Q: What does vdW-DF-cx give for C₆H₁₂CuN₂O₈ (space group P1̄)?
A: The net magnetization is 0.03 μB/atom.

Q: What does HSE06 give for Ba₂SrFe₃O₉ (space group P3̄m1)?
A: The net magnetization is 0.80 μB/atom.